Computed values

rev-vdW-DF2 predicts that the reaction Ru(C6H6)(chd)* → Ru(cyclo[CH2CHCHCHCHCH])(C6H6)* + H* on Al-terminated RuAl(100) precovered with 1.9 CH3CH(CH2)CH3 per nm² (1.61 nm² cell, chd: 1,3-cyclohexadiene) (remark: this method missed its lab check on clean surfaces' barriers; it binds differently on the clean surface) has a transition-state destabilisation relative to the clean surface, both energies referenced to the gas (positive = less stable) of 0.19 eV. r2SCAN+rVV10//rev-vdW-DF2 predicts that Si₃H₈* → SiH₃SiH₂* + SiH₃* on C54-TiSi₂(111) (Si-terminated) with 3.7 N(CH₃)₂/nm² preadsorbed (supercell area of 1.36 nm²) (remark: the same calculation in rev-vdW-DF2 missed its lab check on clean surfaces' barriers; the layer rearranges into a higher form than its reference, and a lower one may exist; a lower path, on which other bonds change too, may exist; it binds differently on the clean surface) has a transition-state destabilisation relative to the clean surface, both energies referenced to the gas (positive = less stable) of 1.48 eV.